KSc(SO4)2 (C2/m): calculated and measured properties

Density. Calculations give 2.67 g/cm³ with r2SCAN+rVV10, 2.58 g/cm³ with r2SCAN and 2.48 g/cm³ with PBE0. Experiment gives 2.49 g/cm³ (monoclinic, KFe(SO4)2 type, directly measured density) and 2.58 g/cm³ (monoclinic, KFe(SO4)2 type, X-ray density).